Computed values

r2SCAN predicts that NbWCr2 [Fm-3m] has a volume magnetization μ0M of 0.13 T and a spin polarization P at the Fermi energy of -2 %. r2SCAN gives V3Cr2 [I4/mmm] a volume magnetization μ0M of 0.17 T and a spin polarization P at the Fermi energy of -46 %. r2SCAN gives Li2YbPuF8 [I-4] a volume magnetization μ0M of 0.31 T and a spin polarization P at the Fermi energy of 100 %. r2SCAN gives MnU2N3 [Immm] a volume magnetization μ0M of 0.23 T and a spin polarization P at the Fermi energy of 71 %. r2SCAN+U predicts that Cu3Ni4NbO12 [Cm] has a volume magnetization μ0M of 0.37 T and a spin polarization P at the Fermi energy of 100 %. r2SCAN+U+rVV10 gives KSrCrBr6 [P-31c] a volume magnetization μ0M of 0.12 T. r2SCAN predicts that La3Ag3Au [Imm2] has a volume magnetization μ0M of 0.032 T and a spin polarization P at the Fermi energy of -16 %. r2SCAN predicts that B2 MnNi [Pm-3m] has a volume magnetization μ0M of 2.25 T and a spin polarization P at the Fermi energy of -40 %. r2SCAN gives Ti9Cr4Fe [P63/mmc] a volume magnetization μ0M of 0.16 T and a spin polarization P at the Fermi energy of -38 %. r2SCAN+U gives K2InUBr6 [C2/m] a volume magnetization μ0M of 0.088 T. r2SCAN+U predicts that Rb3Li2UBr9 [P-3m1] has a volume magnetization μ0M of 0.046 T. r2SCAN+rVV10 predicts that Ba3TiAs3 [Cmce] has a volume magnetization μ0M of 0.047 T and a spin polarization P at the Fermi energy of 43 %. r2SCAN+U+rVV10 predicts that Fr3Co2Br8 [R-3m] has a volume magnetization μ0M of 0.12 T and a spin polarization P at the Fermi energy of 78 %. r2SCAN gives La2TiAu3Ge4 [P-4m2] a volume magnetization μ0M of 0.063 T and a spin polarization P at the Fermi energy of 49 %. r2SCAN+rVV10 gives IrOF2 [Pca21] a volume magnetization μ0M of 0.22 T and a spin polarization P at the Fermi energy of 58 %. r2SCAN+U gives TlGaUBr6 [P-31c] a volume magnetization μ0M of 0.067 T. r2SCAN+U gives Li2MgFeF6 [P1] a volume magnetization μ0M of 0.45 T. r2SCAN+U+rVV10 predicts that FeReBr7 [Pc] has a volume magnetization μ0M of 0.087 T. r2SCAN predicts that PuZrN2Te [P21/m] has a volume magnetization μ0M of 0.48 T and a spin polarization P at the Fermi energy of 99 %. r2SCAN gives EuB2O4Cl [P-1] a volume magnetization μ0M of 0.67 T. r2SCAN+U predicts that K3CoO3 [P63/m] has a volume magnetization μ0M of 0.33 T. r2SCAN gives Eu6TaO12 [R-3] a volume magnetization μ0M of 1.51 T and a spin polarization P at the Fermi energy of 100 %. r2SCAN+U predicts that Ca3CeV4O12 [Pm] has a volume magnetization μ0M of 0.047 T and a spin polarization P at the Fermi energy of 41 %. r2SCAN gives Co2Ni [I4/mmm] a volume magnetization μ0M of 1.61 T and a spin polarization P at the Fermi energy of -64 %.